LaCoC2 [Amm2]
functional: GGA-PBEsol
bulk resistivity at room temperature: 75.1 micro-ohm cm

antiperovskite La3InN [Pm-3m]
functional: r2SCAN meta-GGA
bulk resistivity at room temperature: 40.1 micro-ohm cm

B2 YIn
functional: GGA-PBEsol
bulk resistivity at room temperature: 27.7 micro-ohm cm

ThBiAs [P4/nmm]
functional: GGA-PBEsol
bulk resistivity at room temperature: 14.8 micro-ohm cm

LaSn2 [Cmmm]
functional: r2SCAN meta-GGA
bulk resistivity at room temperature: 37.7 micro-ohm cm

SrLaOs2N4 [I4/mmm]
functional: GGA-PBEsol
bulk resistivity at room temperature: 9.1 micro-ohm cm

Heusler Au2HfIn
functional: r2SCAN meta-GGA
bulk resistivity at room temperature: 19.2 micro-ohm cm

YbCdPb [P-62m]
functional: r2SCAN meta-GGA
bulk resistivity at room temperature: 73.7 micro-ohm cm